Computed values

r2SCAN ΔSCF run on a-In–Ga–Zn–O with cation ratio In:Ga:Zn = 1:1:2, O atom (neighbours Ga at 1.80 Å (which has 4 O), Ga at 1.86 Å (4 O), Zn at 1.96 Å (4 O); 3.42 Å from the defect) at interstitial H (charge -1; as H on metal; nearest metals Zn at 1.7 Å, Zn at 1.8 Å, Ga at 2.2 Å, Zn at 2.9 Å and Zn at 3.1 Å) (remark: not checked against measurements; a learned potential made the glass; usually not the lowest form at this charge; includes a lasting rearrangement of the glass; without the cell's charged background, about 0.2 eV higher per unit of positive charge) finished: XPS chemical shift ΔE_b of the O 1s level relative to its mean in the defect-free film = 0.35 eV
r2SCAN-D4//ωB97X-D3(BJ) run on dissociative electron attachment to gas-phase MoO2(NH2)2 yielding MoO(NH2)2⁻ + O (remark: not checked against measurements) finished: 0 K thermochemical limit for the reaction = 6.24 eV
HSE06 run on quartz (silicon dioxide) (No. 154), mercury-for-silicon substitution, net spin moment: 0 μB for charge 0, 1 μB for charge -1, metastable defect configuration for charge -1 (remark: a lower electronic state was found; such values missed their lab check) finished: structural relaxation energy of the q = 0 state from the atomic positions of the q = -1 state = 2.06 eV, structural relaxation energy of the q = -1 state from the atomic positions of the q = 0 state = 4.76 eV
ωB97M-V//r2SCAN+rVV10 run on fluorinated m-HfO2(-111), F areal density 18.3 × 10¹⁴ cm⁻², reaction Hf* + 4 F* + CO(g) → Hf vacancy + HfF4(CO)(g) at a top Hf atom (originally bonded to already come out onto the surface, 6.3 Å from its site, and has 6 F), after surface restructuring, in a cell of 1.31 nm² (remark: not checked against measurements; the surface has many rebuilt forms, and lower ones may exist; the surface is metastable, as it has a lower form) finished: overall reaction energy, normalized per atom removed = 2.63 eV
r2SCAN ΔSCF on r2SCAN+rVV10 geometries run on bare Mo(110), Hf atom (bonded to 4 O, and to Mo of the surface) of intact adsorbed Hf(OMe)4, coverage 0.89 per nm² (remark: its lab check passed, but had no case like this; its calibration, in a metal, may not carry over; less sure for a transition metal in a compound) finished: Hf 4f7/2 core-level binding energy relative to E_F (calibrated against one experimental peak) = 15.16 eV
scalar-relativistic r2SCAN run on isolated neutral S–Ge atom pair, lowest electronic state found, unrestricted calculation finished: number of excess majority-spin electrons at a distance of 1.1 Å = 0.00, number of excess majority-spin electrons at a distance of 1.2 Å = 0.00, number of excess majority-spin electrons at a distance of 1.3 Å = 0.00, number of excess majority-spin electrons at a distance of 1.4 Å = 0.00, number of excess majority-spin electrons at a distance of 1.5 Å = 0.00, number of excess majority-spin electrons at a distance of 1.6 Å = 0.00
rev-vdW-DF2 run on C2H4/Rh(211), slab cell with a surface area of 1.07 nm² finished: E_ads per adsorbate at 6.6 nm⁻² (average, negative = bound) = -1.06 eV
PBEsol run on Ta_5 on monolayer h-BN, lowest-energy structure found, unreacted with the surface (remark: the same calculation in r2SCAN+rVV10 missed its lab check) finished: cluster binding energy per atom vs. separated adatoms on the surface (positive = bound) = 4.69 eV, adatom detachment energy (one atom, final state an isolated adatom) = 6.06 eV, formation energy per atom with respect to bulk metal = 3.28 eV, cohesive energy per atom of the adsorbed cluster, including its bonding to the surface, vs. free atoms (positive = bound) = 5.65 eV, fragmentation energy into adsorbed clusters of 3 and 2 atoms = 5.74 eV
r²SCAN run on RuAl (Pm-3m), Li migration by the vacancy mechanism, on Al's site, paired with a vacancy of Al (remark: not checked against measurements; a structure wasn't relaxed in its final electronic state; an upper bound; activation energies built on it missed their lab check) finished: 3D migration barrier = 3.21 eV, E_saddle,max (solute hops) − E_min (solute–vacancy pair) = 2.82 eV
PBEsol + Boltzmann transport with a constant relaxation time run on CaAu2Si2 (I4/mmm), r2SCAN structure (remark: the same calculation in r2SCAN missed its lab check on Hall coefficients for a constant mean free path) finished: ordinary Hall coefficient for B ∥ a and ω_cτ ≪ 1 at 295 K (R_H < 0 for electrons) = -0.082 ×10⁻¹⁰ m³/C, low-field ordinary Hall coefficient R_H at 295 K for B ∥ c = -0.172 ×10⁻¹⁰ m³/C, directional mean of the ordinary Hall coefficient for ω_cτ ≪ 1 at 295 K (R_H < 0 for electrons) = -0.112 ×10⁻¹⁰ m³/C
HSE06 on r2SCAN geometries run on amorphous ternary oxide containing gallium and zinc in a mole ratio of 1 to 5, O atom (bonded to 2 Ga and 1 Zn at 1.83 to 2.13 Å), quenched structure 1, no defects (remark: such values missed their lab check; a learned potential made the glass; the sign means little, as η is near 1) finished: C_Q (e²qQ/h) of ¹⁷O = -5.59 MHz
LAK on r2SCAN geometries run on Cd-substituted GaAs (F-43m, 3.12% Cd occupancy on the Ga site, 6.9×10²⁰ cm⁻³), periodic dopants in the neutral charge state, lattice vectors of the r2SCAN-relaxed undoped host, spin-orbit effects omitted (remark: not checked against measurements) finished: calculated band gap of the pristine host = 1.414 eV
transition-state theory on rev-vdW-DF2//r2SCAN+rVV10 run on clean (100) surface of TiN, reaction [C4H9S]* + Zr(NMe2)4 → NMe2* + [C4H9S]Zr(NMe2)3 (Zr(NMe2)4 = tetrakis(dimethylamido)zirconium) at a full inhibitor layer of butanethiol (bound by BuSH → C4H9S* + ½ H2; 5.6 per nm²), 1.78 nm² surface unit cell, gas-phase pressure of 10 Pa (remark: not checked against measurements; from a constrained structure, not a true saddle; the reference layer relaxed to a lower form; with estimated vibrations) finished: decadic logarithm of the rate coefficient in s⁻¹ for reaction out of the adsorbed state at 250 °C = -56.4
ωB97M-V//ωB97X-D3(BJ) run on gas-phase EI fragmentation SnFCl2 + e⁻ → [SnCl2]⁺ + F + 2e⁻ (remark: not checked against measurements) finished: 0 K thermochemical limit for the reaction = 12.82 eV
HSE06 on r2SCAN+rVV10 geometries run on Mg_Al–Hf_Al defect pair at the (11-20) 180° domain wall in wurtzite AlN, one defect pair per 107 Å² of armchair inversion boundary, overall charge 0, nonpolar parent-cell positions (0.333, 0.667, 0) and (-0.667, -0.333, 0) (remark: not checked against measurements) finished: E_bind (defect–wall, positive when attractive) = -0.002 eV, abs(ΔE) between the two domains = 0.000 eV
HSE06 run on Re_Mo–H_ad complex in free-standing monolayer 2H-MoSe2 (remark: the same atoms are lower as another defect; a hybrid suits the metal reservoir poorly; not checked against measurements) finished: formation energy when neutral (from hcp Re, H2 gas and bcc Mo) = 2.81 eV
harmonic transition-state theory on r2SCAN+rVV10//rev-vdW-DF2 run on reaction Ni(CH3CH(CH2)CH3)(tmeda)Cl* → Ni(tmeda)Cl* + CH3CH(CH2)CH3* on Al/Ni-terminated NiAl(110), tmeda: tetramethylethylenediamine (remark: the same calculation in rev-vdW-DF2 missed its lab check on barriers) finished: base-10 logarithm of the forward reaction rate constant in s⁻¹ at 200 °C = 4.0, base-10 logarithm of the forward reaction rate constant in s⁻¹ at 300 °C = 5.6, base-10 logarithm of the forward reaction rate constant in s⁻¹ at 400 °C = 6.8, log10 of the site-normalized backward rate constant in s⁻¹ at unit coverages, 300 °C = -2.7
r2SCAN+rVV10 run on La-substituted wurtzite Al0.67Sc0.33N (8.33% cation-site substitution), (0001) film, +3% epitaxial strain, one Al28Sc16La4N48 SQS supercell (remark: not checked against measurements) finished: v_L along c at constant D = 7.83 km s⁻¹
ωB97M-V//ωB97X-D3(BJ) run on gaseous IrF(NH2), name: amidofluoroiridium (remark: not checked against measurements; a ground state's spin is unsure; spin-contaminated) finished: EA_v = 1.48 eV
RPBE on r2SCAN geometries run on H-terminated Ge(110) (one H per surface Ge atom), recoil ejection of GeH from the surface, COM kick to GeH along the outward normal, 3 Ge-Ge bonds to slab, group's Ge at depth 1.26 Å from topmost atom, A_cell = 1.36 nm², T = 0 K (remark: the same calculation in r2SCAN missed its lab check on differences between elements' cohesive energies) finished: single-point removal energy of neutral GeH with no geometry optimization = 5.09 eV
r2SCAN+rVV10 run on bare (0001) face of ruthenium, reaction C6H6N* + H2 → aniline + H* at a full inhibitor layer of aniline (bound by aniline → C6H6N* + ½ H2; 1.9 per nm²), in-plane cell area 1.57 nm² (remark: this method missed its lab check on layers' densities and losses) finished: ΔE‡ (from the adsorbed state) = 0.40 eV, E_TS − E(separated reactants) = -0.16 eV, ΔE, separated reactants → adsorbed products = -1.00 eV, energy of the separated products relative to the separated reactants = 1.84 eV, gaseous product desorption energy = 2.84 eV
r2SCAN+rVV10 run on rearranged form of bare β-Ga2O3(010), after replacing 7.3 O per nm² by S, 1.37 nm² slab cell (remark: a rebuilt layer, which a real surface needn't reach) finished: mean QTAIM (Bader) atomic charge in the starting surface, surface Ga subsequently bonded to 1 added S = 1.96 e, mean net atomic charge (Bader) after modification, surface Ga with 1 added S neighbours = 1.84 e, average initial length of the Ga–O back bonds left unbroken by the modification, for surface Ga atoms that bond to 1 added S = 1.946 Å, mean interatomic distance along intact Ga–O back bonds in the modified surface, for surface Ga binding 1 added S = 1.944 Å
B3LYP-D4/C-PCM run on the second transition state in the aqueous cleavage of the Si-N bond of Si(NH2)3-NHSiH3 (a cluster model of silicon nitride) by water (helped by H2SO4), 3 further explicit waters, etchant at 1 mol/L, its parts already together, associative path; at this point: H transfer finished: length of the Si–N bond to the leaving group = 1.724 Å, imaginary frequency (absolute value) = 683 1/cm
r²SCAN run on BP (boron monophosphide) (No. 216), H interstitial at the (111) CTB, rotational twin, charge state +1 finished: Q_Bader(H), lowest-energy fault site = -0.56 e, distance between hydrogen and its closest atom at the energetically most favorable site in the fault = 1.301 Å, QTAIM charge of H at a site remote from the fault = -0.57 e, d_NN(H) far from the fault = 1.292 Å